First-principles data

- amorphous In-Ga-Zn oxide (In:Ga:Zn = 1:4:1), O atom (bonded to 3 Ga and 1 Zn; 3.33 Å from the defect) at an O vacancy holding one H (charge -1; as H on metal; the missing O was bonded to 2 Ga; nearest metals Ga at 1.9 Å, Ga at 2.3 Å, Zn at 2.6 Å, Ga at 2.9 Å and Zn at 3.0 Å): DFT (r2SCAN) (remark: such values missed their lab check; a learned potential made the glass; metals trap two of the electrons, and in HSE06 such forms are almost never as stable as charge +1) ¹⁷O quadrupole coupling C_Q (eQV_zz/h) -4.26 MHz, η (EFG) 0.35
- zinc-blende AsGa, (V_Ga–Se_As) defect complex, lowest formation energy configuration for each q: hybrid DFT (HSE06) (2-/-) level relative to the valence band maximum 0.50 eV, pressure derivative of the (-1/-2) level position above the valence-band maximum -10 meV/GPa, shift per unit pressure of the (-1/-2) trap depth measured from the conduction band edge, EC − ET 127 meV/GPa
- cubic O3Y2 in Ia-3, F_O, total magnetic moment 1 μB for q = 0 and 0 μB for q = -1, metastable configuration at q = 0: DD-r2SCAN (remark: it has rearranged away from the named sites; the host also self-traps holes; such values missed their lab check) Eem^vert (h⁺ capture, initial q = -1) 4.60 eV, vertical optical ionization energy, hole to the valence band, initial charge state 0 6.30 eV
- reaction Hf(CH3O)(MeCp)2(NH2)* → Hf(CH3O)(MeCp)2(NH)* + H* on Hf/N-terminated HfN(100): harmonic transition-state theory on rev-vdW-DF2 (remark: this method missed its lab check on barriers) 200 °C forward rate constant, log10(k/s⁻¹) 0.6, 300 °C forward rate constant, log10(k/s⁻¹) 2.7, 400 °C forward rate constant, log10(k/s⁻¹) 4.2, log10 of the reverse rate constant in s⁻¹ at 300 °C, per site at unit coverages 1.4